Computed values

compound  space group  system  functional  remark  result
LuS$_4$Sc$_3$  Pm$\bar{3}$m  -  DFT-r2SCAN  -  D(E) averaged from about 0.4 eV below to about 0.4 eV above E$_F$ 0.488 states/eV per atom; highest zone-center phonon frequency of the computed cell 329.5 cm-1; energy relative to the composition-weighted average of ScS and LuS in their Fm$\bar{3}$m forms 2.831 meV/atom
Al$_3$Pt$_2$  P$\bar{3}$m1  Pd on the Pt site (PdPt), 1 out of 12  DFT-r2SCAN  -  D(E) averaged from about 0.4 eV below to about 0.4 eV above E$_F$ 0.178 states/eV per atom
Fe  R$\bar{3}$m  Co at a substitutional site (CoFe), 5% Co-doped, under +4.5% (111) epitaxial strain  DFT-PBEsol  -  D(E) averaged from about 0.4 eV below to about 0.4 eV above E$_F$ 0.881 states/eV per atom; spin polarization near E$_F$ 20.21 %; net spin magnetisation per cell 45.19 μB; maximum site-projected spin moment 2.397 μB
C$_2$CrMo$_3$N$_2$  P$\bar{3}$m1  -  DFT-r2SCAN  doubtful  D(E) averaged from about 0.4 eV below to about 0.4 eV above E$_F$ 0.380 states/eV per atom
AgAl  Pm  Si substituting for Al (site 2 of 4), 1 in 16  DFT-r2SCAN  -  D(E) averaged from about 0.4 eV below to about 0.4 eV above E$_F$ 0.293 states/eV per atom
NOTiZr  R3m  -  DFT-r2SCAN  -  D(E) averaged from about 0.4 eV below to about 0.4 eV above E$_F$ 0.402 states/eV per atom
Co$_3$MoRh$_3$Ti  P4mm  -  DFT-r2SCAN  -  D(E) averaged from about 0.4 eV below to about 0.4 eV above E$_F$ 0.783 states/eV per atom
Nb$_2$P$_3$Ta  P$\bar{6}$m2  vanadium on the Nb site, 1 out of 8  DFT-PBEsol  -  D(E) averaged from about 0.4 eV below to about 0.4 eV above E$_F$ 0.293 states/eV per atom
NbO$_8$Ti$_3$  C2/m  -  LAK  doubtful  D(E) averaged from about 0.4 eV below to about 0.4 eV above E$_F$ 0.351 states/eV per atom
N$_2$VW  Imm2  -  BLYP  -  D(E) averaged from about 0.4 eV below to about 0.4 eV above E$_F$ 0.511 states/eV per atom
Pt3NiSi4  Pm  Sb substituting for Si (next to 2 Ni, 4 Pt and 2 Si), 6.25% Sb  PW91  -  D(E) averaged from about 0.4 eV below to about 0.4 eV above E$_F$ 0.291 states/eV per atom
NbO$_8$TiVW  Pm  -  DFT-PBE  -  D(E) averaged from about 0.4 eV below to about 0.4 eV above E$_F$ 0.451 states/eV per atom; spin polarization near E$_F$ 37.38 %; maximum site-projected spin moment 1.764 μB
ReMo3Sb2S4  No. 6  -  DFT-PBE  -  D(E) averaged from about 0.4 eV below to about 0.4 eV above E$_F$ 0.335 states/eV per atom; energy relative to the composition-weighted average of Mo$_2$SbS$_2$ and Re$_2$SbS$_2$ in their P21/m forms -12.57 meV/atom
O$_5$RuW  Amm2  biaxially strained by +0.75% in the ordered crystal's own (100) plane  DFT-r2SCAN  doubtful: the average over energy may be far from the value at the Fermi level itself, and can even change the other way  D(E) averaged from about 0.4 eV below to about 0.4 eV above E$_F$ 0.237 states/eV per atom
ordered NiGe$_{0.25}$Si$_{0.75}$  Pm  Co on the Si site (CoSi) (site 1 of 3), 1 out of 12  DFT (LDA)  -  D(E) averaged from about 0.4 eV below to about 0.4 eV above E$_F$ 0.416 states/eV per atom; spin polarization near E$_F$ -26.70 %; net spin magnetisation per cell 1.776 μB; maximum site-projected spin moment 1.527 μB
Hf$_2$N$_6$TaZr$_3$  P3m1  Nb on the Hf site (NbHf) (site 2 of 2), doped with 16.7% niobium  DFT-r2SCAN  -  D(E) averaged from about 0.4 eV below to about 0.4 eV above E$_F$ 0.306 states/eV per atom
Li4CuFeCl8  No. 12  -  BLYP  -  D(E) averaged from about 0.4 eV below to about 0.4 eV above E$_F$ 0.285 states/eV per atom; spin polarization near E$_F$ -48.84 %; maximum site-projected spin moment 3.734 μB
rock-salt CTi  -  neutral vacant Ti site (VTi), 32 atoms per supercell  DFT-PBE  -  D(E) averaged from about 0.4 eV below to about 0.4 eV above E$_F$ 0.242 states/eV per atom
AuPt  P$\bar{6}$m2  Li on the Au site (LiAu), 1 out of 18  DFT-r2SCAN  -  D(E) averaged from about 0.4 eV below to about 0.4 eV above E$_F$ 0.501 states/eV per atom
Hf3ZrN4  Cm  neutral C interstitial, 40-atom cell  DFT (LDA)  -  D(E) averaged from about 0.4 eV below to about 0.4 eV above E$_F$ 0.245 states/eV per atom
ordered Ta$_{0.6}$Nb$_{0.4}$  C2/m  -  DFT-PBEsol  -  D(E) averaged from about 0.4 eV below to about 0.4 eV above E$_F$ 1.241 states/eV per atom
PtSe$_4$Sn  P$\bar{3}$m1  neutral vacant Se site (VSe) (next to 3 Sn), 24 atoms per supercell  rev-vdW-DF2  -  D(E) averaged from about 0.4 eV below to about 0.4 eV above E$_F$ 0.151 states/eV per atom
1T-NbS2  P-3m1  neutral S vacancy, under +1% of biaxial strain in the (0001) plane, 27-atom cell  GFN1-xTB (tight binding)  doubtful: it relaxed to a cell whose proportions differ from the given one's by over 8%  D(E) averaged from about 0.4 eV below to about 0.4 eV above E$_F$ 0.930 states/eV per atom
Co3NiSi8  C2/m  -  DFT-PBEsol  -  D(E) averaged from about 0.4 eV below to about 0.4 eV above E$_F$ 0.260 states/eV per atom